Computed values

r2SCAN on HSE06 geometries gives Si on Al's site next to a vacancy of O in theta-Al2O3 (space group C2/m) (charge 0, spin 1/2, on the Al site with 4 O at a mean 1.77 Å and the O site with 3 Al at a mean 1.79 Å, about C1 symmetry, nucleus: Al with 3 O at 1.81 to 1.87 Å and 1 Si at 2.45 Å, 2.99 Å from the atom with the most spin) a ²⁷Al nuclear quadrupole coupling constant (NQCC) of -7.23 MHz and an integrated spin magnetization in the atom's Voronoi volume of 0.226 electrons.
DFT-HSE06 gives a nearest-neighbor Li_Al–Y_Al pair in AlN (aluminum nitride) (charge -1, spin 1/2, about Cs symmetry, nucleus: Al with 4 N at 1.84 to 1.91 Å, 4.67 Å from the atom with the most spin, mean of 2 alike) a ²⁷Al nuclear quadrupole coupling constant (NQCC) of -3.85 MHz, an asymmetry parameter η of 0.26, an integrated spin magnetization in the atom's Voronoi volume of 0.003 electrons, a p-projected spin magnetization within the atom's PAW sphere of 0.001 electrons and an integrated d spin density inside the atomic PAW sphere of 0.001 electrons.